{"formula": "Be-doped anatase TiO2 (1 Be substituting for Ti and 1 interstitial Be per 8 formula units)", "case": "most stable of the configurations tested, unstressed", "xc": "HSE06 on r²SCAN+rVV10 geometries", "remark": "the same calculation in r2SCAN+rVV10 missed its lab check; the rutile cell is partly reconstructed; these methods wrongly put other TiO2 phases below rutile", "energy relative to rutile [meV per formula unit]": 91.5}
{"formula": "hexagonal SiC (4H, P6₃mc) with 1.3×10²¹ Bi atoms/cm³ occupying 2.78% of the C positions", "case": "r2SCAN cell dimensions of the dopant-free crystal, periodic neutral dopants, h site 4-fold coordinated by Si, local point group 3m, spin-orbit effects excluded", "xc": "r²SCAN", "remark": "not checked against measurements; another form is close in energy, and other methods may prefer it; the valence band edge is ill-defined", "ΔE on doping, lowest split VBM level (majority spin) [eV]": -0.248, "spectral weight, lowest split VBM level (majority spin) [%]": 68, "energy of the second-lowest majority-spin VBM-derived level relative to the undoped VBM [eV]": 0.921, "majority-spin spectral weight of the second-lowest level of the split valence band edge [%]": 25}
{"formula": "Ta(cyclo[CCHCHCHCH]) adsorbed on N-terminated ε-TaN(10-11)", "xc": "RPBE//rev-vdW-DF2", "remark": "the same calculation in rev-vdW-DF2 missed its lab check", "formation energy E_f with respect to solid tantalum and gaseous CH4 and H2 [eV]": 6.00}
{"formula": "organosilicate glass (SiCOH) with CH3/Si = 2/3 (Si27C18O45H54 model)", "case": "reaction Si-O + CH3OH → Si-OCH3 + H-O of one molecule with one Si-O bond, before gas exposure, at one 1.63 Å bond chosen for a low TS, where the attacked Si is 4-fold coordinated by O and the leaving O is 2-fold coordinated by Si with a bond angle of 134°", "xc": "r²SCAN+rVV10", "remark": "the glass is a bond-switching model", "atoms-in-molecules (AIM) charge on the Si undergoing attack [e]": 3.26, "net atomic charge of the leaving O from Bader analysis [e]": -1.64}
{"formula": "T-phase (P42/nmc) HfO2 (112) film with 12 layers of metal ions and vacuum on both sides", "case": "indices in the a, b, c = 3.6, 3.6, 5.2 Å setting, adsorbate-free, no symmetry breaking allowed", "xc": "r²SCAN on r²SCAN+rVV10 geometries", "remark": "not checked against measurements; keeps its phase only while its symmetry is held", "E_surf (mean of both faces) [J/m2]": 1.8, "ΔE vs. bulk monoclinic (P21/c) [meV per cation]": 495.8, "magnitude of the vacuum-level step across the film [eV]": 0.00}
{"formula": "amorphous InGaZnO4 quenched at 270 K/ps", "case": "Ga atom (neighbours O at 1.78, 1.80 and 1.80 Å; nearest metal Ga at 3.17 Å; 2.43 Å from the defect) at an O vacancy (charge +2; the missing O was bonded to 1 In, 1 Ga and 2 Zn; nearest metals In at 2.2 Å, Ga at 2.4 Å, Zn at 2.4 Å, Zn at 2.5 Å and In at 3.6 Å)", "xc": "LAK ΔSCF on r²SCAN geometries", "remark": "not checked against measurements; a learned potential made the glass; without the cell's charged background, about 0.2 eV higher per unit of positive charge", "Ga 2p binding energy relative to the average for gallium in the defect-free film [eV]": 1.36}
{"formula": "oxygen vacancy (V_O) close to the interface between amorphous Al2O3 and amorphous InGaZn4O7", "case": "interface 1, depth 5.2 Å into a-Al2O3, 3 aluminum neighbors", "xc": "HSE06", "remark": "one site in one model", "net spin magnetic moment in charge state 0 [μB]": 0.00, "minimum Al–Al distance across the vacancy (q = 0) [angstrom]": 2.90}
{"formula": "amorphous In-Zn oxide (In:Zn = 1:2)", "case": "H atom (neighbours Zn at 1.76 Å (which has 4 O), Zn at 1.77 Å (5 O); nearest O at 2.29 and 2.39 Å) with the most spin in its sphere at an O vacancy holding two H (charge +1; as two H on metals; the missing O was bonded to 2 In and 2 Zn; nearest metals Zn at 1.9 Å, In at 2.1 Å, In at 2.3 Å, Zn at 3.0 Å and Zn at 3.4 Å)", "xc": "r²SCAN", "remark": "a learned potential made the glass; this form is never the stable one in HSE06", "local s spin magnetization inside the PAW sphere [electrons]": 0.197}
{"formula": "hydroxylated rutile SnO2(110), with 4.7 terminal OH and 4.7 bridging OH per nm²", "case": "full inhibitor layer of (dimethylamino)trimethylsilane (bound by SiMe3(NMe2) + H* → SiC3H9* + C2H7N), lateral cell area 1.29 nm², 2.3 molecules per square nanometre", "xc": "r²SCAN+rVV10", "remark": "this layer may not form", "maximum gap diameter in the layer after loss of its most weakly bound molecule [angstrom]": 6.4, "surface coverage θ from the molecules' van der Waals radii": 0.76, "diameter of the largest gap in the layer [angstrom]": 1.6, "mean vertical distance from the surface to the molecules' topmost atoms [angstrom]": 3.5}
{"formula": "bare (100) face of TiN", "case": "reaction NMe3 → C3H8N* + H* (by C-H scission, on the surface's metal atoms; NMe3 = trimethylamine), A = 1.16 nm² per cell", "xc": "RPBE//r²SCAN+rVV10", "remark": "r2SCAN+rVV10 missed its lab check on barriers", "energy barrier with respect to the adsorbed state [eV]": 2.08, "transition-state energy relative to the separated reactants [eV]": 2.16}
{"formula": "rutile (TiO2)", "case": "Pd_Ti center", "xc": "DD-RSH-CAM", "remark": "a further charge may be stable", "highest stable charge state [e]": 0.00}
{"formula": "bare Ir(111)", "case": "surface Ir atom (bonded to H and 9 Ir; level with the adsorbate-free surface's top heavy atom; one of 2 alike) beside reacted SiH4 (split into SiH (on Ir) and 3 × H (on Ir)), coverage 0.98 per nm²", "xc": "r²SCAN ΔSCF on r²SCAN+rVV10 geometries", "remark": "its lab check passed, but had no case like this; other products may be lower", "Ir 4f7/2 XPS peak position on a Fermi-referenced binding-energy scale calibrated with one measured line [eV]": 60.35, "binding energy offset of the iridium 4f7/2 photoemission peak from the substrate's own peak [eV]": -0.46, "Ir 4f7/2 initial-state shift vs. the substrate line [eV]": -0.46, "final-state relaxation term in BE(Ir 4f7/2) − BE(substrate Ir 4f7/2) [eV]": 0.00}
{"formula": "reaction Ru(EtCp)2(g) + 5 H2(g) → Ru(s) + 7 C2H4(g)", "xc": "r²SCAN+rVV10//rev-vdW-DF2", "remark": "this method missed its lab check, putting depositions too far uphill", "electronic reaction energy ΔEr [eV]": 2.46, "ΔG_rxn (200 °C, each gas at 1 bar) [eV]": 1.15, "ΔG_rxn (300 °C, each gas at 1 bar) [eV]": 0.77, "ΔG_rxn (400 °C, each gas at 1 bar) [eV]": 0.42}
{"formula": "a-In–Ga–Zn–O with cation ratio In:Ga:Zn = 2:1:2", "case": "Zn atom (bonded to 4 O at 1.96 to 2.10 Å), no defects, quench #2", "xc": "LAK on r²SCAN geometries", "remark": "such values missed their lab check; a learned potential made the glass", "QCC C_Q for Zn-67 [MHz]": 30.7}
{"formula": "Si(100)-(2×1), with one F on each dimer atom", "case": "etch step F2(g) → F (on a further Si and a further Si) + F (on a further Si), with the surface's Si-Si parted (the first reaction of F2 near the Si-Si back bond of (*Si)SiF3; once the site has reacted with 2 F2; Ge in place of one of the site's Si neighbours), 1.18 nm² cell", "xc": "HSE06-D3(BJ)//r²SCAN+rVV10", "remark": "r2SCAN+rVV10 missed its lab check on barriers; a ligand bridges two atoms, which the equation doesn't show; another bond may react more easily; the saddle may be that of another motion", "reverse activation barrier, Ea,rev [eV]": 5.55}
{"formula": "amorphous SiO2 with 4.1 OH/nm²", "case": "reaction OH* + AcOH → OAc* + H2O (AcOH = acetic acid), surface cell area 1.45 nm², p = 10 Pa", "xc": "transition-state theory on ωB97M-V//r²SCAN+rVV10", "remark": "not checked against measurements; one patch of a glass that a learned potential made; the slab has a lower form", "Ea for desorption of the gaseous product (Arrhenius, 250 °C) [eV]": 0.39, "log10 k_des (k_des in s⁻¹) for the gaseous product at 250 °C": 11.7}
{"formula": "a-Si3N4 slab terminated by NH2 (4.3 nm⁻²) and NH (4.3 nm⁻²)", "case": "inhibitor layer of CF3C2H4SH (bound by CF3C2H4SH + NH2* → C3H4SF3* + NH3), A = 1.16 nm² per cell", "xc": "ωB97M-V//r²SCAN+rVV10", "remark": "r2SCAN+rVV10 missed its lab check on layers' densities and losses; one patch of a glass that a learned potential made; the slab has a lower form; this layer may not form", "differential adsorption reaction energy per molecule, 0 → 0.9 molecules/nm² (negative = exothermic) [eV]": -0.43, "differential adsorption reaction energy per molecule, 0.9 → 1.7 molecules/nm² (negative = exothermic) [eV]": -0.38, "differential adsorption reaction energy per molecule, 1.7 → 2.6 molecules/nm² (negative = exothermic) [eV]": -0.40, "differential adsorption reaction energy per molecule, 2.6 → 3.4 molecules/nm² (negative = exothermic) [eV]": -0.01, "differential adsorption reaction energy per molecule, 3.4 → 4.3 molecules/nm² (negative = exothermic) [eV]": 0.45}
{"formula": "O-atom loss on electron ionization of gaseous MoO2H (products: Mo(O)H⁺ + O + 2 e⁻)", "xc": "CCSD(T)//ωB97X-D3(BJ)", "remark": "not checked against measurements; some of this molecule's thresholds have a large triples correction", "thermochemical threshold Eth(0 K) [eV]": 14.40}
{"formula": "isolated Sr⁰–Tc⁰ atom pair", "case": "putative electronic ground state", "xc": "scalar-relativistic r²SCAN", "E_HOMO at R = 1.3 Å [eV]": -4.68, "E_HOMO at R = 1.4 Å [eV]": -4.29, "E_HOMO at R = 1.5 Å [eV]": -3.60, "E_HOMO at R = 1.6 Å [eV]": -3.10, "E_HOMO at R = 1.8 Å [eV]": -2.50, "E_HOMO at R = 2 Å [eV]": -3.42}
{"formula": "single Ru adatom at a B step (with a triangular microfacet) of fcc Co(111)", "xc": "transition-state theory on r²SCAN+rVV10 with RPBE's prefactor", "remark": "this method missed its lab check on barriers; only a scale, as the barrier is under 3 kT", "hop frequency per pathway on the terrace at 25 °C [s⁻¹]": 2.1e+11, "hop frequency per pathway on the terrace at 100 °C [s⁻¹]": 3.3e+11, "hop frequency per pathway on the terrace at 250 °C [s⁻¹]": 5.6e+11, "hop frequency per pathway on the terrace at 400 °C [s⁻¹]": 7.4e+11}
{"formula": "a-In–Ga–Zn–O with cation ratio In:Ga:Zn = 3:1:2", "case": "In atom (bonded to 5 O; 2.37 Å from the defect) at interstitial H (charge +1; as a hydroxyl; nearest metals In at 2.4 Å, In at 2.6 Å, In at 2.8 Å, In at 2.9 Å and In at 3.4 Å)", "xc": "HSE06 on r²SCAN geometries", "remark": "such values missed their lab check, which had only other elements; a learned potential made the glass", "quadrupole coupling constant C_Q of ¹¹⁵In [MHz]": -175}
{"formula": "α-Al2O3", "case": "H_i–V_Al complex, q = 0, S = 1, approximate C1 symmetry", "xc": "r²SCAN on HSE06 geometries", "remark": "the ground state is unsure", "total spin population on the Al atoms [electrons]": -0.03, "total spin population on the H atoms [electrons]": 0.00, "total spin population on the O atoms [electrons]": 2.03}
{"formula": "one Al atom on free-standing monolayer 1H-MoSe2 with one Se vacancy in the upper face", "case": "at the transition state for passing through", "xc": "r²SCAN+rVV10", "height relative to the layer mid-plane (negative below) [angstrom]": 0.11, "electrons lost by Al according to Bader charge analysis [e]": 2.07, "Hirshfeld magnetic moment of Al [μB]": 0.00, "total spin moment M_tot [μB]": 1, "nearest-neighbor Al–Se distance [angstrom]": 2.33, "nearest-neighbor Al–Mo distance [angstrom]": 2.46}
{"formula": "electron-induced dipolar dissociation of gaseous MoCl2(OH) into MoCl2⁺ and OH⁻", "xc": "CCSD(T)//ωB97X-D3(BJ)", "remark": "not checked against measurements", "thermochemical threshold Eth(0 K) [eV]": 11.14}
{"formula": "a-In–Ga–Zn–O with cation ratio In:Ga:Zn = 1:3:2", "case": "O atom (neighbours Ga at 1.88 Å (which has 4 O), Ga at 1.93 Å (5 O), Zn at 1.93 Å (4 O)), no defects, quench #1", "xc": "HSE06 ΔSCF on r²SCAN geometries", "remark": "not checked against measurements; a learned potential made the glass", "O 1s binding energy relative to the average for oxygen in the defect-free film [eV]": 0.46}
{"formula": "copper interstitial in amorphous TiO2", "case": "net charge +1, mean of the cells", "xc": "HSE06 on r²SCAN geometries", "remark": "not checked against measurements; a learned potential made the glass", "diffusion barrier for 10 Å of travel starting at the global-minimum site [eV]": 1.21}
{"formula": "Rh(cod)Cp adsorbed on Rh(111) precovered with 3.8 NH per nm²", "case": "1.57 nm² cell, cod: 1,5-cyclooctadiene", "xc": "rev-vdW-DF2", "net Bader charge of the adsorbate [e]": 0.01, "Δφ on adsorption [eV]": -0.24, "top harmonic vibrational frequency of the adsorbed species [cm^-1]": 3155}
{"formula": "amorphous form of Ga2O3", "case": "Ga atom (with a share of the trapped electrons; neighbours O at 1.87, 1.89 and 1.96 Å; nearest metal Ga at 2.38 Å; 2.82 Å from the defect) at interstitial H (charge -1; as a hydroxyl; nearest metals Ga at 2.4 Å, Ga at 2.4 Å, Ga at 2.8 Å, Ga at 3.0 Å and Ga at 3.3 Å)", "xc": "HSE06 ΔSCF on r²SCAN geometries", "remark": "not checked against measurements; a learned potential made the glass; metals trap two of the electrons, and in HSE06 such forms are almost never as stable as charge +1; includes a lasting rearrangement of the glass; without the cell's charged background, about 0.2 eV higher per unit of positive charge", "Ga 2p binding energy relative to the average for gallium in the defect-free film [eV]": -0.33}
{"formula": "the reactant complex of the gas-phase insertion In(CH3)3 + SiH2 → In(SiH2CH3)(CH3)2", "case": "singlet", "xc": "PW6B95-D3(BJ)//ωB97X-D3(BJ)", "remark": "not checked against measurements", "enthalpy at 298 K with respect to the infinitely separated reactants [kJ/mol]": -38.8}
{"formula": "InAs", "sg": "F-43m", "case": "Si on As's site at the antiphase boundary on (110), after sliding sideways from the ideal structure, charge -1", "xc": "r²SCAN", "Bader charge of Si at the site nearest the fault plane [e]": 0.01, "d_min(Si–X) at the site nearest the fault plane, X = any neighboring atom [angstrom]": 2.387, "net atomic charge of Si from Bader analysis, far from the fault [e]": -0.43, "distance between Si and its closest neighboring atom, far from the fault [angstrom]": 2.558}
{"formula": "Ge7 Re3", "sg": "Cmcm, No. 63", "case": "r2SCAN-relaxed structure, a < b < c", "xc": "PBEsol", "ρλ along the a axis at constant λ [×10⁻¹⁶ Ω m²]": 39.6, "ρ₀λ product along b (constant mean free path approximation) [×10⁻¹⁶ Ω m²]": 93.3, "ρ₀λ product along c (constant mean free path approximation) [×10⁻¹⁶ Ω m²]": 107, "ρ·λ (constant-MFP model, with ρ taken as 3/Tr σ) [×10⁻¹⁶ Ω m²]": 66.2}
{"formula": "dipolar dissociation (DD) channel e⁻ + IrCl3Br → Br⁻ + [IrCl3]⁺ + e⁻ (gas phase)", "xc": "PBE0-D3(BJ)//ωB97X-D3(BJ)", "remark": "not checked against measurements; a ground state's spin is unsure", "thermochemical threshold Eth(0 K) [eV]": 8.00}